{"formula": "UO2", "sg": "Fm-3m", "xc": "MS2", "spin magnetic moment of U [Bohr magnetons]": 1.61, "experimental value": "ordered moment = 1.82 μB (for U, neutron diffraction)"}
{"formula": "USi2", "sg": "I41/amd, no. 141", "xc": "PBE+D3", "spin magnetic moment of U [Bohr magnetons]": 1.51}
{"formula": "UO", "sg": "Fm-3m, no. 225", "xc": "MS2", "spin magnetic moment of U [Bohr magnetons]": 1.56}
{"formula": "AlB2-type UB2", "xc": "rVV10", "spin magnetic moment of U [Bohr magnetons]": 0.00}
{"formula": "rock salt UN", "xc": "vdW-DF-cx", "spin magnetic moment of U [Bohr magnetons]": 1.02, "experimental value": "ordered moment = 0.75 μB (for U)"}
{"formula": "L12 UAl3", "xc": "r²SCAN+D3", "spin magnetic moment of U [Bohr magnetons]": 2.28}
{"formula": "URu2Si2", "sg": "I4/mmm, no. 139", "xc": "r²SCAN+D3", "spin magnetic moment of U [Bohr magnetons]": 2.23, "experimental value": "ordered moment = 0.03 μB (for U, approximate saturation moment)"}
{"formula": "UB4", "sg": "P4/mbm", "xc": "r²SCAN+D3", "spin magnetic moment of U [Bohr magnetons]": 1.79}
{"formula": "UAs2", "sg": "P4/nmm, no. 129", "xc": "r²SCAN+D4", "spin magnetic moment of U [Bohr magnetons]": 1.88, "experimental value": "ordered moment = 1.6 μB (for U, 4.2 K)"}
{"formula": "USi3", "sg": "Pm-3m, no. 221", "xc": "BLYP", "spin magnetic moment of U [Bohr magnetons]": 0.00}
{"formula": "U3Si", "sg": "I4/mcm", "xc": "AM05", "spin magnetic moment of U [Bohr magnetons]": 0.00}